Simulation summary

## 2H-MoS2 (P63/mmc) with Sb on 6.25% of the S sites (2.3×10²¹ cm⁻³), bulk layered crystal, periodic array of neutral dopants, at the undoped r2SCAN+rVV10 lattice, no spin-orbit coupling
HSE06 on r²SCAN+rVV10 geometries results
remark: not checked against measurements; unreliable, as the coarse k-mesh may polarize the carriers falsely; its carriers just fill a band of the ordered array, and might be free in a random alloy
total moment μ$_{tot}$ per dopant: 0.86 μ_B
magnetic moment of the antimony atom: 0.18 μ_B
magnetic moment on the atoms neighboring Sb: 0.27 μ_B